{"compound": "rhombohedral HgCd4STe4", "space_group": "R3m", "method": "PET-MAD-S 1.6 (machine-learned potential)", "formation energy [eV per atom]": -0.52}
{"compound": "AuAlSeS", "space_group": "P2", "method": "SevenNet-0 (machine-learned potential)", "formation energy [eV per atom]": -0.60}
{"compound": "tetragonal HfVZn", "space_group": "P4/nmm", "method": "WC", "remark": "doubtful: it includes the strain energy of another functional's geometry", "formation energy [eV per atom]": -0.02}
{"compound": "ZnInF6", "space_group": "R-3", "method": "DFT-LDA", "remark": "doubtful: it includes the strain energy of another functional's geometry", "formation energy [eV per atom]": -2.22}
{"compound": "Pt5InAs", "space_group": "P4/mmm", "method": "SCAN", "remark": "doubtful: it includes the strain energy of another functional's geometry", "formation energy [eV per atom]": -0.45}
{"compound": "tetragonal AgGa3", "space_group": "P4/mmm", "method": "SG4", "formation energy [eV per atom]": -0.02}
{"compound": "orthorhombic HRhS2", "space_group": "Pmn2_1", "method": "DFT (r2SCAN)", "remark": "doubtful: it includes the strain energy of another functional's geometry", "formation energy [eV per atom]": -0.45}
{"compound": "cubic MgTiRhIn", "space_group": "F-43m", "method": "WC", "formation energy [eV per atom]": -0.41}
{"compound": "trigonal MgBe2F6", "space_group": "P-31m", "method": "r²SCAN+rVV10", "formation energy [eV per atom]": -3.50}
{"compound": "PbHfO3", "space_group": "R3m", "method": "BLYP", "formation energy [eV per atom]": -2.80}
{"compound": "hexagonal In2GaAlO6", "space_group": "P-6m2", "method": "AM05", "remark": "doubtful: it includes the strain energy of another functional's geometry", "formation energy [eV per atom]": -1.97}
{"compound": "monoclinic Cu2HgSnS2Te2", "space_group": "C2", "method": "mBEEF", "remark": "doubtful: it includes the strain energy of another functional's geometry", "formation energy [eV per atom]": -0.25}
{"compound": "TiMo3Se2Te6", "space_group": "P3m1", "method": "r²SCAN+rVV10", "formation energy [eV per atom]": -0.51}
{"compound": "Fe2Co4NiPtB4", "space_group": "Amm2", "method": "hybrid DFT (HSE06)", "formation energy [eV per atom]": -0.23}
{"compound": "YInGa2N4", "space_group": "P3m1", "method": "PET-OMat-S (machine-learned potential)", "formation energy [eV per atom]": -0.51}
{"compound": "orthorhombic W3Ti", "space_group": "Ama2", "method": "SevenNet-l3i5 (machine-learned potential)", "formation energy [eV per atom]": -0.06}
{"compound": "Cd2SiTe4", "space_group": "I-42m", "method": "PBEsol+SOC", "remark": "doubtful: it includes the strain energy of another functional's geometry", "formation energy [eV per atom]": -0.19}
{"compound": "TaMoS3Se", "space_group": "P3m1", "method": "DFT-LDA", "formation energy [eV per atom]": -1.02}
{"compound": "monoclinic cadmium metastannate (CdSnO3)", "space_group": "P2_1/m", "method": "MACE-MPA-0 (machine-learned potential)", "formation energy [eV per atom]": -1.52}
{"compound": "rhombohedral Hf2VC2", "space_group": "R-3m", "method": "hybrid DFT (HSE06)", "formation energy [eV per atom]": -0.65}
{"compound": "trigonal CdLaPt2Al2", "space_group": "P-3m1", "method": "DFT (PBEsol)", "formation energy [eV per atom]": -0.84}
{"compound": "orthorhombic Ga6P5As", "space_group": "Pmm2", "method": "DFT-LDA", "formation energy [eV per atom]": -0.41}
{"compound": "cubic WMo2Cr", "space_group": "F-43m", "method": "LAK", "formation energy [eV per atom]": 0.20}
{"compound": "orthorhombic HfNbN2", "space_group": "Pmma", "method": "vdW-DF-cx", "formation energy [eV per atom]": -1.60}
{"compound": "hexagonal WRh3", "space_group": "P6_3/mmc", "method": "BEEF-vdW", "formation energy [eV per atom]": -0.26}
{"compound": "orthorhombic Ca2PdO4", "space_group": "Cmmm", "method": "r²SCAN+D3(BJ)-ATM", "formation energy [eV per atom]": -2.16}
{"compound": "Sc4InGaN6", "space_group": "P2/m", "method": "DFT (PBEsol)", "formation energy [eV per atom]": -1.33}
{"compound": "hexagonal TiNiIn", "space_group": "P6_3/mmc", "method": "DFT (r2SCAN)", "formation energy [eV per atom]": -0.28}
{"compound": "YOBr", "space_group": "R-3m", "method": "r²SCAN+D3(BJ)", "formation energy [eV per atom]": -3.35}
{"compound": "orthorhombic Ba2Au", "space_group": "Cmce", "method": "DFT-LDA", "formation energy [eV per atom]": -0.47}
{"compound": "PtSi2", "space_group": "Fm-3m", "method": "DFT (r2SCAN)", "formation energy [eV per atom]": -0.43}
{"compound": "rhombohedral trihafnium tetranitride (Hf3N4)", "space_group": "R-3m", "method": "DFT (r2SCAN)", "remark": "doubtful", "formation energy [eV per atom]": -1.80}